DFT results

We ran PET-OMat-S (machine-learned potential) on CuAu-ordered In0.5Ga0.5P and found that its elastic stiffness coefficient c44 is 48.27 GPa, its Hill-averaged Poisson ratio is 0.266, its hardness (Vickers, empirical estimate) is 5.620 GPa, its longitudinal sound speed in the polycrystalline material is 5.181 km/s, its polycrystalline shear wave velocity is 2.927 km/s and its elastic Debye temperature θD is 338.1 K. We ran PBE on MgZn2O3 (Cm) (uniaxial [100] strain of +0.8%) (remark: doubtful: the differences between the cells may be largely numerical noise or rounding) and found that its conduction-band effective mass is 0.23 mₑ.